Calculated properties

| Compound | Symmetry | Case | Method | Distance from the W atom to its nearest neighbour, Se (charge +3) [Å] | Distance from the W atom to its nearest neighbour, Zn (charge +2) [Å] | Distance from the W atom to its nearest neighbour, Zn (charge +1) [Å] | Distance from the W atom to its nearest neighbour, Zn (charge 0) [Å] | Distance from the W atom to its nearest neighbour, Se (charge -1) [Å] |
|---|---|---|---|---|---|---|---|---|
| tetragonal ordered Mg0.5Zn0.5Se | P-4m2, #115 | tungsten in an interstitial position (W_i), ordered phase of the alloy | DD-RSH-CAM | 2.68 | 2.63 | 2.62 | 2.59 | 2.39 |